- gaseous InMeBr, name: bromo(methyl)indium: ωB97M-V//ωB97X-D3(BJ) In 5s AO contribution to the ionized MO (vertical ionization) 32 %, In 5p AO contribution to the ionized MO (vertical ionization) 25 %, C 2p AO contribution to the ionized MO (vertical ionization) 18 %, Br 4p AO contribution to the ionized MO (vertical ionization) 14 %, weight of the vertical-ionisation hole orbital outside the span of the occupied free-atom shells 7 %, hole-orbital RMS radius (vertical ionisation) 2.1 Å
- gaseous InMe(OMe), name: methoxo(methyl)indium: ωB97M-V//ωB97X-D3(BJ) In 5s AO contribution to the ionized MO (vertical ionization) 32 %, In 5p AO contribution to the ionized MO (vertical ionization) 26 %, C 2p AO contribution to the ionized MO (vertical ionization) 18 %, O 2p AO contribution to the ionized MO (vertical ionization) 12 %, weight of the vertical-ionisation hole orbital outside the span of the occupied free-atom shells 7 %, hole-orbital RMS radius (vertical ionisation) 2.0 Å
- gaseous InCl(OMe), name: chloro(methoxo)indium: ωB97M-V//ωB97X-D3(BJ) In 5s AO contribution to the ionized MO (vertical ionization) 41 %, O 2p AO contribution to the ionized MO (vertical ionization) 19 %, Cl 3p AO contribution to the ionized MO (vertical ionization) 16 %, In 5p AO contribution to the ionized MO (vertical ionization) 15 %, weight of the vertical-ionisation hole orbital outside the span of the occupied free-atom shells 6 %, hole-orbital RMS radius (vertical ionisation) 2.0 Å
- gaseous InMe(NMe3), name: methyl(trimethylamine)indium: ωB97M-V//ωB97X-D3(BJ) In 5s AO contribution to the ionized MO (vertical ionization) 32 %, C 2p AO contribution to the ionized MO (vertical ionization) 29 %, In 5p AO contribution to the ionized MO (vertical ionization) 26 %, weight of the vertical-ionisation hole orbital outside the span of the occupied free-atom shells 4 %, hole-orbital RMS radius (vertical ionisation) 2.1 Å
- gaseous InCl(PH3), name: chloro(phosphine)indium: ωB97M-V//ωB97X-D3(BJ) In 5s AO contribution to the ionized MO (vertical ionization) 46 %, Cl 3p AO contribution to the ionized MO (vertical ionization) 28 %, In 5p AO contribution to the ionized MO (vertical ionization) 11 %, P 3p AO contribution to the ionized MO (vertical ionization) 8 %, hole-orbital RMS radius (vertical ionisation) 2.2 Å
- gaseous InCl(NEt2), name: chloro(diethylamido)indium: ωB97M-V//ωB97X-D3(BJ) In 5s AO contribution to the ionized MO (vertical ionization) 45 %, Cl 3p AO contribution to the ionized MO (vertical ionization) 25 %, In 5p AO contribution to the ionized MO (vertical ionization) 14 %, N 2p AO contribution to the ionized MO (vertical ionization) 8 %, hole-orbital RMS radius (vertical ionisation) 2.2 Å
- gaseous InCl(NMe2), name: chloro(dimethylamido)indium: ωB97M-V//ωB97X-D3(BJ) In 5s AO contribution to the ionized MO (vertical ionization) 47 %, Cl 3p AO contribution to the ionized MO (vertical ionization) 26 %, In 5p AO contribution to the ionized MO (vertical ionization) 13 %, N 2p AO contribution to the ionized MO (vertical ionization) 6 %, hole-orbital RMS radius (vertical ionisation) 2.1 Å
- gaseous InMe(hfac), name: (hexafluoroacetylacetonato)(methyl)indium: ωB97M-V//ωB97X-D3(BJ) In 5s AO contribution to the ionized MO (vertical ionization) 34 %, In 5p AO contribution to the ionized MO (vertical ionization) 28 %, C 2p AO contribution to the ionized MO (vertical ionization) 22 %, O 2p AO contribution to the ionized MO (vertical ionization) 6 %, weight of the vertical-ionisation hole orbital outside the span of the occupied free-atom shells 6 %, hole-orbital RMS radius (vertical ionisation) 2.0 Å
- gaseous InBrI, name: bromoiodoindium: ωB97M-V//ωB97X-D3(BJ) In 5s AO contribution to the ionized MO (vertical ionization) 36 %, I 5p AO contribution to the ionized MO (vertical ionization) 25 %, Br 4p AO contribution to the ionized MO (vertical ionization) 18 %, In 5p AO contribution to the ionized MO (vertical ionization) 16 %, weight of the vertical-ionisation hole orbital outside the span of the occupied free-atom shells 5 %, hole-orbital RMS radius (vertical ionisation) 2.3 Å